Formula & Space group & System & Theory & Remark & Result \\
\hline
CuGaSn & P4/nmm & - & PBEsol & - & incompressibility 79 GPa \\
CoIr3Sb4Te4 & R3 & -2.4% biaxial strain in the (0001) plane & r2SCAN & - & energy relative to the unstrained structure 21.08 meV per atom; mean biaxial stress (tension positive) -6.753 GPa \\
ordered Cd$_{0.5}$Zn$_{0.5}$S$_{0.75}$Se$_{0.25}$ & Pm & - & PBEsol & - & electron effective mass 0.13 m_0 \\
Ag$_{2}$AsOF$_{5}$ & Imm2 & - & GW (G0W0 from r2SCAN) & - & calculated minimum direct band gap 4.813 eV \\
PdAuZn & Cm & -1.5% biaxial strain in the (001) plane & PBEsol & without LO-TO splitting & ω$_{max}$(Γ) 204 cm^-1 \\
Zr$_{5}$Ga & P4/mmm & - & r2SCAN+SOC & - & V/N 21.9 Å³/atom \\
NbW$_{2}$Mo$_{9}$ & Immm & -1.5% biaxial strain in the (010) plane & PBEsol & without LO-TO splitting & ω$_{max}$(Γ) 271 cm^-1 \\
WFeCoSi & F$\bar{4}$3m & - & BEEF-vdW & - & magnetic moment per atom 0.66 Bohr magnetons per atom \\
Be$_{4}$Se$_{3}$O & P$\bar{4}$3m & -2% uniaxial strain along [110] & r2SCAN & - & frequency of the lowest Γ-point optical mode (negative values denote imaginary frequencies) 152.7 cm^-1; average high-frequency dielectric constant 5.514; long-wavelength index of refraction (isotropic average) 2.348 \\
ordered CaSi$_{0.5}$Ge$_{0.5}$O$_{3}$ & Pmc2$_{1}$ & - & PBEsol & - & V/N 12.8 Å³/atom \\
FrYTe2 & P63/mmc & on the lattice of FrScTe2 & HSE12s & - & calculated E$_{gap}$ 1.66 eV \\
Pt7Ni2 & P-31m & at 7.5 GPa & HSE06 & - & average DOS within approximately ±0.2 eV of the Fermi level 0.495 states/eV per atom; spin polarization around the Fermi energy -4.38 %; largest on-site spin moment 1.470 Bohr magnetons \\
Nb$_{3}$Pd$_{2}$ & I4/mmm & - & r2SCAN-L & - & average DOS within approximately ±0.2 eV of the Fermi level 0.777 states/eV per atom \\
ordered Ba$_{0.5}$Ca$_{0.5}$PtO$_{3}$ & Amm2 & - & DD-r2SCANH & - & calculated E$_{gap}$ 2.71 eV \\
CsCuTe & P2$_{1}$/m & - & HSE06 & - & V/N 43.9 Å³/atom \\
rhombohedral barium titanium oxide & - & +0.75% uniaxial strain along [11-20] & SevenNet-l3i5 (machine-learned potential) & - & energy relative to the unstrained structure 0.119 meV per atom; uniaxial tensile stress (negative in compression) 0.281 GPa \\